Calculated properties

Formula  Symmetry  System  Theory  Result
ZnIn<sub>2</sub>PbAs<sub>4</sub>  I-42m  -  PET-OMat-S (machine-learned potential)  shear modulus (VRH average) 24.84 GPa; E<sub>Hill</sub> 63.56 GPa; C11 68.35 GPa; C12 36.76 GPa; C13 37.67 GPa; C33 71.74 GPa
hexagonal Pt<sub>2</sub>Si  -  +1.12% shear strain between [0001] and [1-100]  r2SCAN  average nearest-neighbor distance 2.412 Å; shortest Pt nearest-neighbour distance 2.366 Å; maximum first-shell bond length around platinum 2.876 Å